First-principles data

formula & space group & theory & result \\
\hline
Sr3Cu2O5 & Immm & DFT (r2SCAN) & Sr-projected mean phonon frequency 151 cm-1; Cu-projected mean phonon frequency 217 cm-1; O-projected mean phonon frequency 354 cm-1 \\
BiIrP & No. 14 & DFT (r2SCAN) & Ir-projected mean phonon frequency 146 cm-1; Bi-projected mean phonon frequency 114 cm-1; P-projected mean phonon frequency 340 cm-1 \\